OH-terminated amorphous HfO2 (6.7 OH nm⁻²), reaction OH* + tBuCOOH → O2CtBu* + H2O (tBuCOOH = pivalic acid), 1.19 nm² cell, gas at 10 Pa | transition-state theory on ωB97M-V//r2SCAN+rVV10 (remark: r2SCAN+rVV10 missed its lab check on sticking probabilities; an upper limit; no saddle was found; one patch of a glass that a learned potential made; other bonds change too; with estimated vibrations) | log10 of the net rate per site in s⁻¹ at 150 °C, for this reaction in the absence of competing ones: 4.4 | log10 of the net rate per site in s⁻¹ at 250 °C, for this reaction in the absence of competing ones: 4.4 | log10 of the net rate per site in s⁻¹ at 350 °C, for this reaction in the absence of competing ones: 4.3 | log10 of the net rate per site in s⁻¹ at 450 °C, for this reaction in the absence of competing ones: 4.3
pristine Ru(0001), reaction Hf(NMe2)4 → C8H23HfN4* + H* (by C-H scission; Hf(NMe2)4 = tetrakis(dimethylamido)hafnium) at a full inhibitor layer of hexafluoroacetylacetone (enol) (bound by Hhfac → C5HO2F6* + ½ H2; 2.5 per nm²), less one molecule per cell,, 1.57 nm² cell, gas at 10 Pa | transition-state theory on rev-vdW-DF2//r2SCAN+rVV10 (remark: not checked against measurements; assumes that the H is carried off; with estimated vibrations) | log10 of the net rate per site in s⁻¹ at 150 °C, for this reaction in the absence of competing ones: 4.1 | log10 of the net rate per site in s⁻¹ at 250 °C, for this reaction in the absence of competing ones: 4.1 | log10 of the net rate per site in s⁻¹ at 350 °C, for this reaction in the absence of competing ones: 3.6
OH-terminated amorphous SiO2 (4.1 OH nm⁻²), reaction [C5H9O2]* + MoO2Cl2 → Cl* + [C5H9O2]MoO2Cl at a full inhibitor layer of pivalic acid (bound by tBuCOOH + OH* → C5H9O2* + H2O; 2.8 per nm²), less one molecule per cell,, 1.45 nm² cell, gas at 10 Pa | transition-state theory on HSE06-D3(BJ)//r2SCAN+rVV10 (remark: not checked against measurements; one patch of a glass that a learned potential made; the slab has a lower form; with estimated vibrations) | log10 of the net rate per site in s⁻¹ at 250 °C, for this reaction in the absence of competing ones: -11.1 | log10 of the net rate per site in s⁻¹ at 400 °C, for this reaction in the absence of competing ones: -8.9 | log10 of the net rate per site in s⁻¹ at 550 °C, for this reaction in the absence of competing ones: -7.4
amorphous Si3N4 with 4.3×10¹⁴ cm⁻² NH2 and 4.3×10¹⁴ cm⁻² NH, reaction [C2H3O2]* + RuCpEt(CO)2 → [C2H3O2]Ru(C5H5)Et(CO)* + CO (RuCpEt(CO)2 = dicarbonyl(cyclopentadienyl)(ethyl)ruthenium) at a full inhibitor layer of acetic acid (bound by AcOH + NH2* → C2H3O2* + NH3; 4.3 per nm²), less one molecule per cell,, 1.16 nm² cell, gas at 10 Pa | transition-state theory on r2SCAN+rVV10 (remark: not checked against measurements; an unconfirmed saddle; its edge-sharing tetrahedra may be unusually reactive; one patch of a glass that a learned potential made; the slab has a lower form; with estimated vibrations) | log10 of the net rate per site in s⁻¹ at 150 °C, for this reaction in the absence of competing ones: -24.1 | log10 of the net rate per site in s⁻¹ at 250 °C, for this reaction in the absence of competing ones: -20.0 | log10 of the net rate per site in s⁻¹ at 350 °C, for this reaction in the absence of competing ones: -17.3
pristine W(110), reaction MoCl5 → MoCl4* + Cl* at a full inhibitor layer of isopropanol (bound by iPrOH → C3H7O* + ½ H2; 4.0 per nm²), less one molecule per cell,, 1.48 nm² cell, gas at 10 Pa | transition-state theory on optB88-vdW//r2SCAN+rVV10 (remark: not checked against measurements; from a constrained structure, not a true saddle; its electronic state is in doubt; other bonds change too; the inhibitors move aside, over an unknown barrier; with estimated vibrations) | log10 of the net rate per site in s⁻¹ at 250 °C, for this reaction in the absence of competing ones: 4.1 | log10 of the net rate per site in s⁻¹ at 400 °C, for this reaction in the absence of competing ones: 4.1 | log10 of the net rate per site in s⁻¹ at 550 °C, for this reaction in the absence of competing ones: 4.0
amorphous Al2O3 with 7.2 OH per nm², reaction O-H* + Ru(EtCp)2 → O-Ru(EtCp)* + EtCpH (Ru(EtCp)2 = bis(ethylcyclopentadienyl)ruthenium) at a full inhibitor layer of bis(dimethylamino)dimethylsilane (bound by SiMe2(NMe2)2 + H* → SiC4H12N* + C2H7N; 1.8 per nm²), 1.11 nm² cell, gas at 10 Pa | transition-state theory on ωB97M-V//r2SCAN+rVV10 (remark: not checked against measurements; one patch of a glass that a learned potential made; the slab has a lower form; with estimated vibrations) | log10 of the net rate per site in s⁻¹ at 150 °C, for this reaction in the absence of competing ones: -37.6 | log10 of the net rate per site in s⁻¹ at 250 °C, for this reaction in the absence of competing ones: -30.9 | log10 of the net rate per site in s⁻¹ at 350 °C, for this reaction in the absence of competing ones: -26.3